Compound  Space group  Theory  Remark  E_form [eV atom⁻¹]
TaTiGe  P6̄2m, #189  hybrid DFT (HSE06)  doubtful: it includes the strain energy of another functional's geometry  -0.58
LaCdSi2  P-3m1  PET-MAD-S 1.6 (machine-learned potential)  -  -0.42